Computed values

Crystal	Case	Functional	Remark	Result
a-InGaZnO (In:Ga:Zn = 2:1:1)	O atom (bonded to 1 In, 1 Ga and 1 Zn; 2.59 Å from the defect) at interstitial H (charge -1; as H on metal; nearest metals In at 1.7 Å, In at 2.1 Å, Zn at 2.5 Å, In at 3.2 Å and In at 3.4 Å)	r²SCAN	such values missed their lab check; a learned potential made the glass; usually not the lowest form at this charge; includes a lasting rearrangement of the glass	¹⁷O quadrupole coupling constant (C_Q) 3.45 MHz; EFG asymmetry parameter η 0.14
amorphous In-Zn oxide (In:Zn = 1:3)	O atom (bonded to 1 In and 3 Zn at 1.95 to 2.17 Å), defect-free, quenched sample 1	HSE06 on r2SCAN geometries	such values missed their lab check; a learned potential made the glass	¹⁷O quadrupole coupling constant (C_Q) -1.41 MHz
InGaZnO4 (amorphous, low density, 5.24 g/cm³)	O atom (bonded to 2 In and 1 Ga at 1.85 to 2.14 Å), defect-free, quenched sample 4	LAK on r2SCAN geometries	such values missed their lab check; a learned potential made the glass; the sign means little, as η is near 1	¹⁷O quadrupole coupling constant (C_Q) -3.01 MHz
non-crystalline In-Ga oxide of metal composition In:Ga = 1:2	O atom (bonded to 1 In and 2 Ga at 1.81 to 2.13 Å) (the higher in coupling of 2 such), defect-free, quenched sample 1	HSE06 on r2SCAN geometries	such values missed their lab check; a learned potential made the glass	¹⁷O quadrupole coupling constant (C_Q) 4.83 MHz
amorphous In-Ga-Zn oxide (In:Ga:Zn = 1:1:4)	O atom (bonded to 1 In, 1 Ga and 1 Zn; 3.44 Å from the defect) at an O vacancy (charge 0; the missing O was bonded to 1 In and 3 Zn; nearest metals Zn at 1.5 Å, Zn at 1.7 Å, Zn at 1.8 Å, In at 2.3 Å and Zn at 3.3 Å)	HSE06 on r2SCAN geometries	such values missed their lab check; a learned potential made the glass	¹⁷O quadrupole coupling constant (C_Q) 5.49 MHz
amorphous In-Ga-Zn oxide (In:Ga:Zn = 5:1:6)	O atom (bonded to 2 In and 2 Zn; 3.92 Å from the defect) at interstitial H (charge +1; as a hydroxyl; nearest metals Zn at 2.2 Å, Zn at 2.5 Å, In at 2.6 Å, In at 2.7 Å and Ga at 2.9 Å)	LAK on r2SCAN geometries	such values missed their lab check; a learned potential made the glass	¹⁷O quadrupole coupling constant (C_Q) -2.00 MHz
a-InGaZnO (In:Ga:Zn = 3:1:1)	O atom (bonded to 3 In; to 4 In without the defect; 2.06 Å from the defect) at interstitial H (charge +1; as a hydroxyl; nearest metals In at 2.5 Å, Zn at 2.6 Å, In at 2.8 Å, In at 2.8 Å and Zn at 2.8 Å)	HSE06 on r2SCAN geometries	such values missed their lab check; a learned potential made the glass; includes a lasting rearrangement of the glass	¹⁷O quadrupole coupling constant (C_Q) 3.44 MHz
amorphous In2O3	O atom (of a hydroxyl; neighbours In at 2.20 Å (which has 6 O), In at 2.21 Å (5 O), In at 2.36 Å (5 O); H at 0.989 Å; 0.99 Å from the defect) at interstitial H (charge -1; as a hydroxyl; nearest metals In at 2.2 Å, In at 2.4 Å, In at 2.5 Å, In at 3.0 Å and In at 3.4 Å)	HSE06 on r2SCAN geometries	such values missed their lab check; a learned potential made the glass; it may ionize in a larger cell; metals trap two of the electrons, and in HSE06 such forms are almost never as stable as charge +1	¹⁷O quadrupole coupling constant (C_Q) -4.48 MHz; EFG asymmetry parameter η 0.51
a-InGaZnO (In:Ga:Zn = 4:2:3)	O atom (bonded to 3 In and 1 Ga at 2.01 to 2.36 Å), defect-free, quenched sample 4	HSE06 on r2SCAN geometries	such values missed their lab check; a learned potential made the glass	¹⁷O quadrupole coupling constant (C_Q) 3.24 MHz
non-crystalline In-Zn oxide of metal composition In:Zn = 5:1	O atom (bonded to 4 In; 2.94 Å from the defect) at interstitial H (charge -1; as a hydroxyl; nearest metals In at 2.6 Å, In at 2.7 Å, In at 2.8 Å, In at 2.9 Å and In at 2.9 Å)	HSE06 on r2SCAN geometries	such values missed their lab check; a learned potential made the glass; it may ionize in a larger cell; metals trap two of the electrons, and in HSE06 such forms are almost never as stable as charge +1; includes a lasting rearrangement of the glass	¹⁷O quadrupole coupling constant (C_Q) 2.25 MHz
amorphous In-Ga-Zn oxide (In:Ga:Zn = 10:1:1)	O atom (bonded to 2 In and 1 Zn; 2.89 Å from the defect) at an O vacancy (charge 0; the missing O was bonded to 3 In; nearest metals In at 1.5 Å, In at 1.9 Å, In at 2.6 Å, In at 3.0 Å and In at 3.5 Å)	HSE06 on r2SCAN geometries	such values missed their lab check; a learned potential made the glass	¹⁷O quadrupole coupling constant (C_Q) 5.76 MHz
a-InGaZnO (In:Ga:Zn = 2:2:1)	O atom (bonded to 1 In, 1 Ga and 1 Zn; to 2 In, 1 Ga and 1 Zn without the defect; 3.75 Å from the defect) at interstitial H (charge +1; as a hydroxyl; nearest metals Ga at 2.3 Å, Ga at 2.4 Å, Ga at 2.6 Å, Zn at 2.7 Å and In at 2.7 Å)	LAK on r2SCAN geometries	such values missed their lab check; a learned potential made the glass	¹⁷O quadrupole coupling constant (C_Q) 4.80 MHz